crystal  case  functional  harmonic wavenumber of the guest with the sheet held still (highest mode) [cm-1]  harmonic wavenumber of the guest with the sheet held still (2nd highest mode) [cm-1]  harmonic wavenumber of the guest with the sheet held still (3rd highest mode) [cm-1]  harmonic wavenumber of the guest with the sheet held still (4th highest mode) [cm-1]  harmonic wavenumber of the guest with the sheet held still (5th highest mode) [cm-1]  imaginary wavenumber along the path with the sheet held still [cm-1]
one H2 molecule on free-standing graphene with a six-atom hole (one ring) whose 6 rim atoms each carry one H  at the transition state for passing through  r2SCAN+rVV10  4467  720  672  511  448  378